Task: estimate the r²SCAN+SOC result for BeZn4Se3Te2 in Imm2.
Answer: directionally averaged hole effective mass (harmonic mean) 0.276 m_0

Q: What does r²SCAN+rVV10 give for the (110) surface plane of intermetallic PdAuIn2 in Fm-3m, No. 225 (11.7 Å film) (remark: doubtful)?
A: The density of electronic states g(E) within roughly 0.2 eV on either side of the Fermi level is 0.290 states/eV per atom.

Q: What does DFT-r2SCAN give for the (110) surface plane of intermetallic TiVAl2 in P4/mmm, No. 123 (3.8 Å film)?
A: The magnetization M is 0.18 μ_B/atom.

Task: estimate the DFT-r2SCAN result for the strontium platinum gallium germanide SrPt2GaGe in P4/nmm, No. 129.
Answer: volume per atom 19.7 Å^3/atom

Task: estimate the r²SCAN+rVV10 result for Zr on the Nb site in 1T-NbSe2 (25% Zr).
Answer: unit-cell edge length a 3.561 Å, lattice parameter c 6.229 Å, average distance from the dopant site to its 6 nearest neighbors 2.663 Å and ΔV/V (per-atom volumes) 3.509 %

Q: What does DFT-r2SCAN give for the rubidium potassium lithium arsenide RbKLiAs in P2_1/m, No. 11?
A: The B0 is 17 GPa.

Q: What does DFT-PBEsol give for Sr2Ir2GaSi in P4mm?
A: The density of electronic states g(E) within roughly 0.4 eV on either side of the Fermi level is 0.471 states/eV per atom.

Task: estimate the DFT-r2SCAN result for intermetallic RuRh5Ni2 in I4/mmm, No. 139.
Answer: unit-cell edge length a 5.316 Å and lattice parameter c 7.445 Å

Q: What does r²SCAN+rVV10 give for the (010) surface plane of cobalt nickel silicide CoNiSi2 in Pmc2_1, No. 26 (5.8 Å film)?
A: The work function Φ is 4.36 eV.

Task: estimate the optPBE-vdW result for the (10-10) surface plane of intermetallic Zr6GaBi2 in P-62m, No. 189 (6.6 Å film).
Answer: work function Φ 3.89 eV

Q: What does DFT (LDA) give for a neutral P vacancy (site 6 of 6) in In2Ga2P3As in Pm (32-atom cell, from the pure elements) (remark: doubtful: it includes the strain energy of another functional's geometry)?
A: The formation enthalpy is 2.49 eV.

Task: estimate the DFT-PBEsol result for SrPtPoO6 in P312 (remark: doubtful).
Answer: directionally averaged hole effective mass (harmonic mean) 1.542 m_0

Task: estimate the MS-PBEl result for a neutral Cr vacancy in Cr2Co in I4/mmm (27-atom cell).
Answer: density of electronic states g(E) within roughly 0.4 eV on either side of the Fermi level 0.929 states/eV per atom

Task: estimate the DFT-r2SCAN result for the calcium zinc indium nitride Ca3ZnIn4N4 in I4mm, No. 107 (remark: doubtful: the cell and its end members may not have kept one structure).
Answer: mixing enthalpy with respect to P4/nmm CaInN and P4/nmm ZnInN 52.25 meV per atom

Task: estimate the r²SCAN-L result for Sb substituting for Bi in PtBiSe in P213 (1 in 8) (remark: doubtful: it includes the strain energy of another functional's geometry).
Answer: energy of substitution -0.20 eV

Q: What does DFT-PBEsol give for intermetallic Ca3Cu7MgZn in R-3m, No. 166?
A: The volume per atom is 16.5 Å^3/atom.